ordered CdSe₀.₅Te₀.₅ [I4̄2d, #122] by hybrid DFT (HSE06) -> a 6.352 Å, lattice parameter c 12.70 Å, mass density 5.591 g/cm³, mean NN distance 2.714 Å, average distance between Se and its 4 nearest neighbours 2.675 Å